Simulation summary

| compound | case | method | remark | solution energy E_sol referenced to NaCl-type SrO and monoclinic ZrO₂ [eV per Sr] |
|---|---|---|---|---|
| slab model of the monoclinic ZrO₂ (1̄11) surface (P21/c, free-standing, 6 cation layers) | each face with 2 H₂O taken up, 1 Sr-for-Zr substitution plus 1 O vacancy per 44 Å² cell, subsurface dopants in the second cation layer | PBEsol on r²SCAN+rVV10 geometries | not checked against measurements | 1.122 |